Q: What does r2SCAN give for a neutral vacancy on the K sublattice (VK) in orthorhombic potassium octahydrotriborate (#63) (72-atom cell, from the pure elements)?
A: The formation energy is 5.60 eV.